Relaxed structures from a DFT study of these cases:
- off-center Cl on Zr's site in ZrSi2 (Cmcm)
- Cl on Si's site in ZrSi2 (Cmcm)
- an added Cl atom in ZrSi2 (Cmcm)
- Cl on Si's site near Si on Zr's site in ZrSi2 (Cmcm)

They can include metastable forms and reference structures, such as a clean host or a free molecule. Learned potentials proposed many of the starting structures, and made any amorphous part.

A periodic cell (ClSi144Zr71), relaxed in r2SCAN:
216
Lattice="-11.0661 0 10.9963 -11.0661 0 -10.9963 0 -14.8708 10.9963" pbc="T T T"
Si -9.231 -0.764 -8.252
Si -12.902 -0.689 -8.299
Si -9.235 -3.717 -6.417
Zr -11.079 -1.572 -6.425
Si -11.065 -8.197 -4.575
Zr -12.914 -5.86 -4.576
Zr -9.229 -5.865 -4.583
Si -11.073 -3.722 -4.589
Si -5.566 -0.858 -4.606
Si -16.595 -0.765 -4.592
Si -12.915 -0.765 -4.592
Si -9.234 -0.775 -4.595
Si -9.23 -3.722 -2.754
Zr -14.755 -1.577 -2.755
Zr -11.073 -1.581 -2.751
Zr -7.413 -1.613 -2.751
Si -11.06 -6.662 -2.74
Si -16.597 -3.715 -2.747
Si -12.913 -3.715 -2.747
Si -5.543 -3.724 -2.75
Zr -11.037 -13.294 -0.911
Si -9.209 -11.148 -0.91
Si -14.755 -8.198 -0.89
Si -11.044 -8.202 -0.897
Si -7.369 -8.196 -0.915
Zr -16.603 -5.861 -0.907
Zr -12.907 -5.861 -0.907
Zr -9.215 -5.864 -0.913
Zr -5.53 -5.864 -0.916
Si -14.755 -3.724 -0.917
Si -11.065 -3.725 -0.915
Si -7.381 -3.734 -0.913
Si -20.279 -0.775 -0.917
Si -16.597 -0.768 -0.919
Si -12.913 -0.768 -0.919
Si -9.231 -0.775 -0.917
Si -5.517 -0.729 -0.904
Si -1.861 -0.729 -0.904
Si -12.764 -11.104 -0.788
Si -11.029 -11.119 0.94
Si -7.371 -11.147 0.918
Zr -12.897 -8.974 0.945
Zr -9.195 -8.996 0.931
Si -14.755 -6.654 0.931
Si -11.053 -6.658 0.926
Si -7.368 -6.663 0.92
Si -16.602 -3.716 0.917
Si -12.907 -3.716 0.917
Si -9.214 -3.712 0.918
Si -5.534 -3.709 0.91
Si -1.844 -3.709 0.91
Zr -18.444 -1.578 0.913
Zr -14.755 -1.579 0.915
Zr -11.065 -1.578 0.913
Zr -7.385 -1.576 0.904
Zr -3.689 -1.568 0.915
Zr -14.755 -13.272 2.746
Zr -11.072 -13.289 2.737
Zr -5.528 -5.857 2.749
Zr -1.849 -5.857 2.749
Si -18.451 -3.727 2.745
Si -14.755 -3.726 2.747
Si -11.059 -3.727 2.745
Si -7.37 -3.718 2.744
Si -3.689 -3.709 2.731
Si -0.007 -3.718 2.744
Si -16.605 -0.773 2.744
Si -12.904 -0.773 2.744
Si -9.212 -0.764 2.744
Si -5.541 -0.689 2.697
Zr -7.376 -13.299 2.751
Si -9.212 -11.153 2.759
Si -16.594 -11.138 2.756
Si -12.916 -11.138 2.756
Si -18.458 -8.199 2.758
Si -14.755 -8.204 2.762
Si -11.052 -8.199 2.758
Si -7.362 -8.198 2.758
Si -3.689 -8.202 2.755
Zr -20.298 -5.861 2.753
Zr -16.607 -5.861 2.753
Zr -12.903 -5.861 2.753
Zr -9.211 -5.861 2.753
Si -12.909 -14.1 4.574
Si -9.232 -14.096 4.575
Si -7.395 -11.152 4.565
Si -18.441 -11.144 4.58
Si -14.755 -11.134 4.577
Si -11.068 -11.144 4.58
Zr -16.605 -8.999 4.592
Zr -12.904 -8.999 4.592
Zr -9.212 -9.007 4.589
Zr -5.528 -9.018 4.59
Si -18.452 -6.663 4.585
Si -14.755 -6.661 4.583
Si -11.058 -6.663 4.585
Si -7.366 -6.664 4.587
Si -3.689 -6.664 4.584
Si -16.605 -3.72 4.578
Si -12.904 -3.72 4.578
Si -9.208 -3.717 4.579
Si -5.524 -3.707 4.574
Si -1.853 -3.707 4.574
Zr -18.459 -1.589 4.564
Zr -14.755 -1.583 4.577
Zr -11.051 -1.589 4.564
Zr -7.364 -1.572 4.571
Zr -3.689 -1.559 4.557
Zr -18.443 -13.295 6.416
Zr -14.755 -13.29 6.406
Zr -11.067 -13.295 6.416
Zr -7.379 -13.308 6.422
Zr -3.689 -13.336 6.424
Si -20.284 -11.156 6.421
Si -16.6 -11.153 6.417
Si -12.909 -11.153 6.417
Si -9.225 -11.156 6.421
Si -5.58 -11.17 6.391
Si -18.446 -8.2 6.418
Si -14.755 -8.201 6.416
Si -11.064 -8.2 6.418
Si -7.378 -8.197 6.422
Si -3.689 -8.185 6.433
Zr -16.602 -5.865 6.412
Zr -12.907 -5.865 6.412
Zr -9.215 -5.865 6.414
Zr -5.529 -5.86 6.421
Si -18.454 -3.737 6.406
Si -14.755 -3.734 6.418
Si -11.056 -3.737 6.406
Si -7.371 -3.722 6.407
Si -3.689 -3.715 6.403
Si -12.877 -0.858 6.39
Si -9.209 -0.775 6.401
Si -3.689 -10.844 7.904
Si -5.596 -14.263 8.218
Si -16.596 -14.106 8.242
Si -12.914 -14.106 8.242
Si -9.23 -14.121 8.243
Si -18.438 -11.146 8.249
Si -14.755 -11.147 8.245
Si -11.072 -11.146 8.249
Zr -16.597 -9.008 8.249
Zr -12.913 -9.008 8.249
Si -18.444 -6.665 8.247
Si -14.755 -6.667 8.246
Si -11.066 -6.665 8.247
Si -12.901 -3.724 8.247
Si -9.213 -3.722 8.243
Zr -14.755 -1.6 8.221
Zr -11.03 -1.613 8.245
Zr -7.371 -1.581 8.245
Si -22.119 -11.155 8.256
Si -7.391 -11.155 8.256
Zr -20.278 -9.005 8.25
Zr -9.232 -9.005 8.25
Zr -5.561 -8.996 8.274
Zr -1.817 -8.996 8.274
Si -7.383 -6.662 8.256
Si -3.689 -6.659 8.265
Cl -3.689 -12.68 9.028
Zr -18.442 -13.295 10.08
Zr -14.755 -13.297 10.076
Zr -11.067 -13.295 10.08
Zr -7.406 -13.294 10.085
Si -16.596 -11.156 10.08
Si -12.913 -11.156 10.08
Si -9.234 -11.148 10.087
Si -14.755 -8.2 10.081
Si -11.074 -8.196 10.081
Si -7.399 -8.202 10.1
Zr -12.913 -5.864 10.08
Zr -9.228 -5.864 10.083
Si -14.755 -3.723 10.078
Si -11.063 -3.734 10.083
Si -7.378 -3.725 10.081
Si -5.68 -11.104 10.208
Si -5.427 -13.975 11.822
Si -1.951 -13.975 11.822
Si -20.291 -14.107 11.91
Si -16.599 -14.105 11.91
Si -12.911 -14.105 11.91
Si -9.218 -14.107 11.91
Si -14.755 -11.153 11.909
Si -3.689 -11.164 11.854
Si -11.073 -11.147 11.914
Si -7.414 -11.119 11.936
Zr -16.593 -9.01 11.917
Zr -12.916 -9.01 11.917
Zr -9.249 -8.996 11.927
Zr -5.547 -8.974 11.941
Si -14.755 -6.666 11.914
Si -11.075 -6.663 11.916
Si -7.39 -6.658 11.923
Si -9.229 -3.712 11.915
Zr -11.058 -1.576 11.9
Zr -14.755 -13.309 13.74
Zr -11.068 -13.299 13.747
Zr -7.371 -13.289 13.733
Si -16.593 -11.163 13.742
Si -12.916 -11.163 13.742
Si -9.231 -11.153 13.755
Si -11.081 -8.198 13.754
Si -14.755 -11.162 15.544
Si -16.603 -14.128 15.59
Si -12.906 -14.128 15.59
Si -9.211 -14.096 15.572
Si -5.534 -14.1 15.57
Si -11.048 -11.152 15.561
Zr -12.915 -9.018 15.586
Zr -9.231 -9.007 15.586
Si -11.078 -6.664 15.583
Zr -11.065 -13.308 17.419
Si -12.863 -11.17 17.387
Si -12.847 -14.263 19.214
Si -9.213 -14.121 19.239

A periodic cell (ClSi144Zr71), relaxed in r2SCAN:
216
Lattice="-11.0661 0 10.9963 -11.0661 0 -10.9963 0 -14.8708 10.9963" pbc="T T T"
Si -12.913 -0.746 -8.273
Si -9.219 -0.774 -8.241
Si -9.222 -3.712 -6.413
Zr -11.072 -1.575 -6.42
Si -11.067 -8.204 -4.578
Zr -12.91 -5.863 -4.583
Zr -9.227 -5.86 -4.582
Si -11.067 -3.721 -4.586
Si -7.378 -3.719 -4.578
Si -16.595 -0.768 -4.588
Si -12.915 -0.768 -4.588
Si -9.229 -0.772 -4.594
Si -5.534 -0.707 -4.548
Si -12.912 -3.718 -2.75
Si -9.223 -3.713 -2.751
Zr -14.755 -1.58 -2.751
Zr -11.075 -1.58 -2.751
Si -11.06 -6.667 -2.75
Si -5.54 -3.716 -2.746
Zr -7.394 -1.589 -2.747
Zr -11.026 -13.316 -0.92
Si -14.755 -8.192 -0.91
Si -11.064 -8.205 -0.921
Si -7.381 -8.203 -0.918
Zr -16.6 -5.869 -0.917
Zr -12.91 -5.869 -0.917
Zr -9.227 -5.864 -0.917
Zr -5.536 -5.867 -0.917
Si -14.755 -3.727 -0.916
Si -11.068 -3.723 -0.916
Si -7.386 -3.728 -0.921
Si -20.277 -0.782 -0.915
Si -16.595 -0.77 -0.917
Si -12.914 -0.77 -0.917
Si -9.232 -0.782 -0.915
Si -5.523 -0.77 -0.931
Si -1.855 -0.77 -0.931
Si -12.775 -11.163 -0.783
Si -11.045 -11.154 0.929
Zr -12.893 -8.975 0.938
Zr -9.213 -9.004 0.921
Si -14.755 -6.651 0.924
Si -11.06 -6.663 0.919
Si -7.381 -6.664 0.913
Si -20.285 -3.715 0.92
Si -16.598 -3.718 0.917
Si -12.911 -3.718 0.917
Si -9.224 -3.715 0.92
Si -5.543 -3.722 0.912
Zr -18.436 -1.581 0.919
Zr -14.755 -1.58 0.92
Zr -11.073 -1.581 0.919
Zr -7.389 -1.593 0.911
Zr -3.689 -1.619 0.932
Si -14.755 -10.966 1.117
Zr -14.755 -13.262 2.717
Zr -11.077 -13.303 2.741
Zr -7.38 -13.303 2.738
Si -9.228 -11.161 2.743
Si -7.382 -8.199 2.747
Si -3.689 -8.197 2.744
Zr -5.539 -5.868 2.747
Zr -1.838 -5.868 2.747
Si -7.377 -3.723 2.746
Si -3.689 -3.727 2.734
Si -5.531 -0.746 2.723
Si -16.632 -11.138 2.795
Si -12.877 -11.138 2.795
Si -18.452 -8.195 2.757
Si -14.755 -8.18 2.764
Si -11.058 -8.195 2.757
Zr -20.288 -5.86 2.752
Zr -16.603 -5.859 2.754
Zr -12.906 -5.859 2.754
Zr -9.222 -5.86 2.752
Si -18.441 -3.721 2.755
Si -14.755 -3.717 2.762
Si -11.068 -3.721 2.755
Si -16.595 -0.768 2.756
Si -12.915 -0.768 2.756
Si -9.224 -0.774 2.755
Si -7.416 -11.157 4.549
Si -12.915 -14.109 4.571
Si -9.227 -14.094 4.579
Si -18.451 -11.149 4.596
Si -14.755 -11.134 4.606
Si -11.059 -11.149 4.596
Si -3.689 -11.129 4.588
Zr -16.603 -8.996 4.596
Zr -12.907 -8.996 4.596
Zr -9.228 -9.008 4.582
Zr -5.539 -8.997 4.568
Si -18.445 -6.659 4.589
Si -11.064 -6.659 4.589
Si -7.38 -6.666 4.582
Si -3.689 -6.651 4.571
Si -14.755 -6.648 4.592
Si -16.596 -3.71 4.59
Si -12.913 -3.71 4.59
Si -9.221 -3.712 4.583
Si -5.531 -3.715 4.577
Si -1.846 -3.715 4.577
Zr -18.437 -1.573 4.587
Zr -14.755 -1.573 4.594
Zr -11.073 -1.573 4.587
Zr -7.372 -1.575 4.576
Zr -3.689 -1.571 4.569
Si -5.697 -11.155 6.256
Zr -18.436 -13.303 6.413
Zr -14.755 -13.297 6.405
Zr -11.074 -13.303 6.413
Zr -7.379 -13.315 6.424
Zr -3.689 -13.247 6.389
Si -20.277 -11.163 6.418
Si -16.596 -11.156 6.422
Si -12.914 -11.156 6.422
Si -9.233 -11.163 6.418
Si -18.448 -8.2 6.42
Si -14.755 -8.195 6.42
Si -11.061 -8.2 6.42
Si -7.376 -8.204 6.418
Si -3.689 -8.174 6.402
Zr -16.602 -5.86 6.418
Zr -12.907 -5.86 6.418
Zr -9.216 -5.86 6.414
Zr -5.534 -5.863 6.413
Si -14.755 -3.722 6.424
Si -11.065 -3.719 6.418
Si -7.376 -3.721 6.41
Si -3.689 -3.724 6.408
Si -9.215 -0.772 6.403
Si -12.91 -0.707 6.449
Cl -3.689 -10.988 8.123
Si -16.594 -14.109 8.245
Si -12.915 -14.109 8.245
Si -9.229 -14.124 8.244
Si -18.44 -11.152 8.249
Si -11.07 -11.152 8.249
Si -14.755 -11.148 8.25
Zr -20.291 -9.017 8.247
Zr -9.218 -9.017 8.247
Zr -5.571 -9.033 8.245
Zr -1.807 -9.033 8.245
Si -18.447 -6.669 8.249
Si -14.755 -6.662 8.25
Si -11.062 -6.669 8.249
Si -7.384 -6.667 8.246
Si -3.689 -6.672 8.247
Si -9.22 -3.713 8.245
Si -5.532 -3.718 8.246
Zr -14.755 -1.593 8.236
Zr -11.05 -1.589 8.249
Zr -7.369 -1.58 8.245
Si -5.412 -14.058 8.328
Si -7.354 -11.165 8.254
Si -0.023 -11.165 8.254
Zr -16.601 -9.009 8.25
Zr -12.909 -9.009 8.25
Si -12.903 -3.716 8.25
Zr -18.442 -13.303 10.081
Zr -14.755 -13.299 10.081
Zr -11.067 -13.303 10.081
Zr -7.417 -13.316 10.077
Si -20.276 -11.159 10.083
Si -16.596 -11.159 10.078
Si -12.913 -11.159 10.078
Si -9.233 -11.159 10.083
Si -14.755 -8.199 10.08
Si -11.062 -8.203 10.079
Si -7.379 -8.205 10.075
Zr -12.908 -5.867 10.079
Zr -9.216 -5.864 10.079
Si -14.755 -3.735 10.078
Si -11.058 -3.728 10.076
Si -7.376 -3.723 10.08
Si -5.669 -11.163 10.213
Si -3.689 -12.776 10.647
Si -5.473 -14.108 11.842
Si -1.904 -14.108 11.842
Si -20.286 -14.12 11.913
Si -16.594 -14.107 11.915
Si -12.916 -14.107 11.915
Si -9.224 -14.12 11.913
Si -7.398 -11.154 11.925
Si -18.443 -11.15 11.908
Si -14.755 -11.147 11.909
Si -11.067 -11.15 11.908
Zr -16.6 -9.006 11.91
Zr -12.909 -9.006 11.91
Zr -9.23 -9.004 11.917
Zr -5.551 -8.975 11.934
Si -14.755 -6.66 11.91
Si -11.063 -6.664 11.91
Si -7.384 -6.663 11.915
Si -12.901 -3.722 11.909
Zr -11.055 -1.593 11.907
Zr -11.063 -13.303 13.734
Zr -7.366 -13.303 13.737
Si -16.603 -11.158 13.73
Si -12.907 -11.158 13.73
Si -9.216 -11.161 13.739
Si -11.061 -8.199 13.743
Si -11.067 -3.723 13.742
Zr -14.755 -13.294 13.753
Si -11.027 -11.157 15.545
Si -16.598 -14.099 15.585
Si -12.912 -14.099 15.585
Si -9.217 -14.094 15.575
Si -5.529 -14.109 15.567
Zr -12.904 -8.997 15.564
Zr -9.216 -9.008 15.578
Si -11.063 -6.666 15.578
Si -12.747 -11.155 17.252
Zr -11.064 -13.315 17.42
Si -9.214 -14.124 19.24
Si -13.032 -14.058 19.324

A periodic cell (ClSi144Zr71), relaxed in r2SCAN:
216
Lattice="-11.0661 0 10.9963 -11.0661 0 -10.9963 0 -14.8708 10.9963" pbc="T T T"
Si -9.226 -0.771 -8.254
Si -12.902 -0.747 -8.26
Si -12.91 -3.713 -6.415
Si -9.229 -3.72 -6.416
Zr -11.068 -1.573 -6.415
Si -11.067 -8.208 -4.58
Zr -12.909 -5.857 -4.58
Zr -9.224 -5.867 -4.582
Si -11.064 -3.723 -4.582
Si -5.53 -0.958 -4.623
Si -16.596 -0.767 -4.586
Si -12.907 -0.76 -4.586
Si -9.214 -0.778 -4.587
Si -11.066 -6.666 -2.751
Si -16.599 -3.71 -2.751
Si -12.906 -3.71 -2.75
Zr -14.752 -1.571 -2.752
Zr -11.063 -1.572 -2.752
Si -9.215 -3.718 -2.749
Zr -7.386 -1.632 -2.747
Zr -11.065 -13.3 -0.923
Si -9.229 -11.159 -0.917
Si -12.857 -11.108 -0.893
Si -14.749 -8.182 -0.906
Si -11.057 -8.197 -0.916
Si -7.379 -8.209 -0.914
Zr -16.599 -5.853 -0.918
Zr -12.906 -5.853 -0.917
Zr -9.222 -5.869 -0.917
Zr -5.535 -5.882 -0.912
Si -14.753 -3.72 -0.92
Si -11.061 -3.72 -0.918
Si -7.379 -3.743 -0.907
Si -5.534 -1.007 -0.871
Si -20.289 -0.772 -0.919
Si -16.598 -0.768 -0.92
Si -12.905 -0.76 -0.918
Si -9.215 -0.783 -0.919
Si -1.865 -0.791 -0.929
Si -7.376 -11.152 0.921
Si -11.061 -11.143 0.918
Zr -12.891 -8.964 0.933
Zr -9.219 -9.009 0.92
Si -11.06 -6.655 0.919
Si -7.38 -6.668 0.918
Si -14.75 -6.639 0.919
Si -16.599 -3.713 0.912
Si -12.905 -3.71 0.915
Si -9.228 -3.718 0.921
Si -5.543 -3.739 0.926
Zr -18.442 -1.577 0.908
Zr -14.752 -1.574 0.909
Zr -11.067 -1.57 0.916
Zr -7.394 -1.61 0.936
Zr -3.685 -1.628 0.949
Si -14.758 -10.979 1.067
Zr -14.762 -13.277 2.717
Zr -11.088 -13.301 2.725
Si -7.382 -8.199 2.749
Si -3.686 -8.201 2.749
Zr -16.602 -5.863 2.744
Si -18.447 -3.731 2.74
Si -14.752 -3.725 2.743
Si -16.598 -0.781 2.733
Si -12.908 -0.762 2.745
Si -5.538 -0.738 2.729
Zr -7.375 -13.302 2.769
Si -9.223 -11.159 2.75
Si -5.536 -11.156 2.754
Si -16.619 -11.139 2.767
Si -12.892 -11.142 2.765
Si -18.457 -8.194 2.756
Si -14.751 -8.178 2.757
Si -11.057 -8.19 2.756
Zr -20.291 -5.862 2.751
Zr -12.905 -5.855 2.75
Zr -9.223 -5.859 2.754
Zr -5.535 -5.874 2.759
Zr -1.842 -5.867 2.753
Si -11.065 -3.718 2.753
Si -7.379 -3.73 2.761
Si -3.689 -3.736 2.755
Si -9.226 -0.762 2.762
Si -12.911 -14.1 4.571
Si -9.228 -14.114 4.577
Si -14.756 -11.138 4.589
Si -11.059 -11.148 4.585
Si -7.384 -11.137 4.582
Si -3.685 -11.133 4.585
Zr -16.603 -9.003 4.589
Zr -12.907 -9.004 4.587
Zr -9.226 -9 4.58
Zr -5.535 -8.986 4.573
Si -18.447 -6.664 4.585
Si -14.754 -6.654 4.587
Si -11.065 -6.657 4.586
Si -7.381 -6.661 4.585
Si -3.684 -6.663 4.585
Si -16.597 -3.728 4.573
Si -12.905 -3.715 4.586
Si -9.225 -3.709 4.585
Si -5.532 -3.713 4.582
Zr -18.447 -1.599 4.562
Zr -14.746 -1.592 4.566
Zr -11.072 -1.567 4.588
Zr -7.374 -1.57 4.584
Zr -3.689 -1.569 4.575
Zr -18.442 -13.297 6.411
Zr -14.755 -13.294 6.405
Zr -11.053 -13.294 6.413
Zr -7.363 -13.249 6.418
Zr -3.724 -13.241 6.409
Si -16.6 -11.156 6.415
Si -12.907 -11.156 6.415
Si -9.218 -11.146 6.407
Si -5.542 -11.085 6.384
Si -18.447 -8.208 6.414
Si -14.755 -8.203 6.415
Si -11.068 -8.197 6.415
Si -7.379 -8.197 6.416
Si -3.685 -8.204 6.416
Zr -16.602 -5.876 6.412
Zr -12.909 -5.868 6.415
Zr -9.223 -5.856 6.416
Zr -5.532 -5.855 6.416
Si -18.441 -3.738 6.408
Si -14.755 -3.735 6.415
Si -11.071 -3.719 6.418
Si -7.378 -3.72 6.415
Si -3.688 -3.719 6.412
Si -9.224 -0.76 6.407
Si -12.915 -0.713 6.452
Si -16.597 -14.105 8.244
Si -12.905 -14.098 8.244
Si -9.191 -14.113 8.246
Si -18.443 -11.151 8.247
Si -14.756 -11.15 8.248
Si -11.065 -11.144 8.247
Si -7.411 -11.085 8.242
Si -3.669 -11.119 8.248
Zr -20.286 -9.013 8.246
Zr -16.6 -9.012 8.249
Zr -12.911 -9.011 8.248
Zr -9.229 -8.99 8.247
Si -18.445 -6.675 8.247
Si -14.755 -6.672 8.248
Si -11.067 -6.662 8.248
Si -7.378 -6.657 8.246
Si -3.685 -6.656 8.247
Si -16.602 -3.754 8.249
Si -12.916 -3.718 8.249
Si -9.227 -3.71 8.244
Zr -14.754 -1.64 8.24
Zr -7.378 -1.572 8.244
Cl -5.564 -13.632 8.251
Zr -5.526 -8.985 8.256
Zr -1.846 -9.003 8.254
Zr -11.061 -1.581 8.25
Zr -18.449 -13.298 10.08
Zr -14.755 -13.297 10.081
Zr -11.047 -13.293 10.077
Zr -7.379 -13.24 10.075
Si -16.6 -11.16 10.082
Si -12.907 -11.159 10.08
Si -9.219 -11.142 10.089
Si -5.552 -11.075 10.127
Si -14.755 -8.208 10.083
Si -11.07 -8.199 10.082
Si -7.386 -8.192 10.081
Zr -12.911 -5.874 10.08
Zr -9.224 -5.861 10.078
Si -14.76 -3.749 10.086
Si -11.065 -3.73 10.077
Si -7.379 -3.722 10.075
Si -3.665 -12.715 10.456
Si -5.412 -14.172 11.759
Si -1.936 -14.128 11.84
Si -20.294 -14.108 11.912
Si -16.6 -14.11 11.915
Si -12.911 -14.097 11.915
Si -9.211 -14.12 11.909
Si -14.757 -11.152 11.919
Si -11.068 -11.146 11.914
Si -7.384 -11.135 11.915
Zr -16.6 -9.012 11.913
Zr -12.911 -9.013 11.913
Zr -9.23 -8.998 11.919
Zr -5.545 -8.954 11.932
Si -14.755 -6.668 11.915
Si -11.067 -6.664 11.914
Si -7.387 -6.653 11.915
Si -12.897 -3.73 11.912
Si -9.226 -3.715 11.912
Zr -11.053 -1.59 11.906
Zr -11.065 -13.298 13.744
Zr -7.348 -13.3 13.701
Si -12.91 -11.157 13.746
Si -9.22 -11.159 13.743
Si -11.068 -8.201 13.746
Si -11.068 -3.725 13.745
Zr -14.764 -13.298 13.772
Si -16.606 -14.194 15.618
Si -12.917 -14.114 15.585
Si -9.22 -14.08 15.575
Si -5.53 -14.11 15.563
Si -11.071 -11.152 15.584
Si -7.386 -11.153 15.579
Zr -12.906 -9.001 15.572
Zr -9.226 -9.016 15.58
Si -11.067 -6.668 15.581
Zr -11.094 -13.304 17.427
Si -12.91 -11.153 17.401
Si -9.229 -11.164 17.412
Si -9.234 -14.108 19.242
Si -11.063 -11.154 19.241
Si -13.085 -14.042 19.339

A periodic cell (ClSi144Zr71), relaxed in r2SCAN:
216
Lattice="-11.0661 0 10.9963 -11.0661 0 -10.9963 0 -14.8708 10.9963" pbc="T T T"
Si -12.9 -0.764 -8.25
Si -9.223 -0.766 -8.248
Zr -11.064 -1.578 -6.412
Si -11.056 -8.193 -4.587
Zr -12.913 -5.859 -4.582
Zr -9.217 -5.857 -4.586
Si -11.065 -3.723 -4.583
Si -7.377 -3.718 -4.581
Si -16.6 -0.777 -4.579
Si -12.912 -0.779 -4.578
Si -9.222 -0.766 -4.585
Si -5.549 -0.738 -4.571
Si -11.058 -6.652 -2.756
Si -9.218 -3.711 -2.752
Si -12.911 -3.718 -2.746
Si -5.542 -3.713 -2.746
Zr -14.755 -1.578 -2.747
Zr -11.062 -1.577 -2.748
Zr -7.383 -1.573 -2.741
Zr -11.102 -13.276 -0.916
Si -12.72 -10.991 -0.916
Si -14.757 -8.207 -0.916
Si -11.046 -8.174 -0.916
Si -7.371 -8.195 -0.916
Zr -16.598 -5.857 -0.916
Zr -12.911 -5.856 -0.916
Zr -9.215 -5.858 -0.916
Zr -5.532 -5.863 -0.916
Si -14.755 -3.724 -0.916
Si -11.066 -3.725 -0.916
Si -7.379 -3.722 -0.916
Si -1.847 -0.871 -0.916
Si -20.294 -0.767 -0.916
Si -16.601 -0.77 -0.916
Si -12.91 -0.77 -0.916
Si -9.223 -0.772 -0.916
Si -5.508 -0.725 -0.916
Si -11.02 -11.14 0.944
Zr -12.886 -8.976 0.932
Zr -9.209 -9 0.92
Si -14.767 -6.681 0.918
Si -11.058 -6.652 0.924
Si -7.374 -6.662 0.917
Si -20.285 -3.718 0.916
Si -16.6 -3.714 0.917
Si -12.911 -3.718 0.913
Si -9.218 -3.711 0.919
Si -5.542 -3.713 0.913
Zr -18.445 -1.577 0.914
Zr -14.755 -1.578 0.914
Zr -11.062 -1.577 0.915
Zr -7.383 -1.573 0.909
Zr -3.692 -1.59 0.937
Si -14.607 -11.141 1.052
Zr -11.079 -13.309 2.734
Zr -7.383 -13.302 2.739
Si -18.439 -8.212 2.745
Si -14.761 -8.214 2.748
Zr -20.283 -5.862 2.75
Zr -12.913 -5.859 2.749
Si -18.444 -3.722 2.748
Si -7.377 -3.718 2.749
Si -3.688 -3.723 2.746
Si -16.6 -0.777 2.746
Si -12.912 -0.779 2.745
Si -5.549 -0.738 2.738
Zr -14.747 -13.308 2.788
Si -12.889 -11.155 2.77
Si -9.21 -11.16 2.755
Si -11.056 -8.193 2.754
Si -7.371 -8.2 2.751
Si -3.691 -8.201 2.75
Zr -16.598 -5.851 2.756
Zr -9.217 -5.857 2.753
Zr -5.533 -5.861 2.75
Zr -1.845 -5.862 2.752
Si -14.756 -3.721 2.751
Si -11.065 -3.723 2.75
Si -9.222 -0.766 2.752
Si -12.902 -14.119 4.589
Si -9.229 -14.093 4.578
Si -18.441 -11.154 4.588
Si -11.071 -11.152 4.575
Si -7.375 -11.154 4.575
Si -14.749 -11.143 4.594
Zr -16.6 -9.014 4.577
Zr -12.905 -9.002 4.592
Zr -9.221 -9.01 4.576
Zr -5.534 -9.014 4.586
Si -18.44 -6.669 4.579
Si -14.756 -6.667 4.581
Si -11.064 -6.66 4.584
Si -7.374 -6.669 4.584
Si -3.69 -6.667 4.583
Si -20.285 -3.715 4.58
Si -16.598 -3.714 4.58
Si -12.913 -3.713 4.581
Si -9.219 -3.715 4.584
Si -5.532 -3.714 4.583
Si -1.847 -3.713 4.582
Zr -18.447 -1.573 4.58
Zr -14.754 -1.57 4.585
Zr -11.064 -1.578 4.579
Zr -7.381 -1.573 4.583
Zr -3.688 -1.57 4.579
Zr -18.449 -13.302 6.424
Zr -14.756 -13.301 6.414
Zr -11.074 -13.304 6.415
Zr -7.372 -13.315 6.413
Zr -3.681 -13.308 6.375
Si -16.598 -11.16 6.418
Si -12.914 -11.158 6.416
Si -9.258 -11.162 6.379
Si -5.53 -11.176 6.435
Si -18.437 -8.2 6.412
Si -14.757 -8.201 6.414
Si -11.068 -8.199 6.414
Si -7.373 -8.212 6.418
Si -3.695 -8.214 6.415
Zr -16.599 -5.861 6.413
Zr -12.911 -5.862 6.412
Zr -9.217 -5.862 6.414
Zr -5.532 -5.851 6.407
Si -14.754 -3.723 6.418
Si -11.065 -3.724 6.413
Si -7.378 -3.722 6.416
Si -3.69 -3.721 6.413
Si -12.9 -0.764 6.418
Si -9.223 -0.766 6.415
Si -7.552 -11.158 8.099
Si -3.541 -11.141 8.111
Si -16.6 -14.108 8.247
Si -12.912 -14.109 8.249
Si -11.087 -11.152 8.244
Si -22.086 -11.14 8.22
Si -14.759 -11.15 8.249
Zr -20.275 -9 8.244
Zr -16.597 -9.008 8.247
Zr -12.913 -9.007 8.248
Zr -9.235 -9.003 8.243
Zr -5.538 -9.044 8.227
Zr -1.82 -8.976 8.231
Si -18.44 -6.662 8.247
Si -14.755 -6.665 8.247
Si -11.067 -6.664 8.245
Si -7.368 -6.671 8.241
Si -3.701 -6.681 8.245
Si -12.905 -3.722 8.248
Si -9.219 -3.718 8.247
Si -5.534 -3.714 8.246
Zr -14.758 -1.59 8.227
Zr -7.379 -1.577 8.249
Si -9.212 -14.106 8.253
Si -5.427 -14.082 8.29
Si -18.436 -11.148 8.251
Zr -11.059 -1.593 8.251
Zr -18.448 -13.3 10.08
Zr -14.755 -13.299 10.08
Zr -11.062 -13.295 10.08
Zr -7.402 -13.27 10.08
Si -3.165 -12.769 10.08
Si -20.266 -11.151 10.08
Si -16.597 -11.159 10.08
Si -12.915 -11.158 10.08
Si -9.21 -11.154 10.08
Cl -5.664 -11.04 10.08
Si -14.756 -8.199 10.08
Si -11.071 -8.196 10.08
Si -7.383 -8.182 10.08
Zr -12.913 -5.863 10.08
Zr -9.217 -5.865 10.08
Si -14.757 -3.728 10.08
Si -11.058 -3.738 10.08
Si -7.378 -3.724 10.08
Si -20.305 -14.105 11.907
Si -16.6 -14.108 11.913
Si -12.912 -14.109 11.911
Si -9.212 -14.106 11.907
Si -5.427 -14.082 11.87
Si -1.946 -14.145 11.852
Si -11.087 -11.152 11.916
Si -18.436 -11.148 11.909
Si -14.759 -11.15 11.911
Zr -16.597 -9.008 11.913
Zr -12.913 -9.007 11.912
Zr -9.235 -9.003 11.917
Zr -5.538 -9.044 11.933
Si -14.755 -6.665 11.913
Si -11.067 -6.664 11.915
Si -7.368 -6.671 11.919
Si -12.905 -3.722 11.912
Zr -11.059 -1.593 11.909
Si -7.552 -11.158 12.061
Zr -14.756 -13.301 13.746
Zr -11.074 -13.304 13.745
Zr -7.372 -13.315 13.746
Si -16.598 -11.16 13.742
Si -12.914 -11.158 13.744
Si -5.53 -11.176 13.725
Si -11.068 -8.199 13.746
Si -11.065 -3.724 13.747
Si -9.258 -11.162 13.781
Si -16.605 -14.113 15.569
Si -12.902 -14.119 15.571
Si -9.229 -14.093 15.582
Si -5.539 -14.113 15.587
Si -11.071 -11.152 15.585
Si -14.749 -11.143 15.566
Zr -12.905 -9.002 15.568
Zr -9.221 -9.01 15.583
Si -11.064 -6.66 15.576
Zr -11.079 -13.309 17.426
Si -12.889 -11.155 17.389
Si -9.21 -11.16 17.405
Si -9.239 -14.105 19.25
Si -13.012 -14.145 19.304
